## Cu₃Ni₂Sr (Cmcm)
r²SCAN results
ΔE_f: -0.02 eV per atom

## Ni9AlSb2 (P4/mmm)
r²SCAN results
ΔE_f: -0.21 eV per atom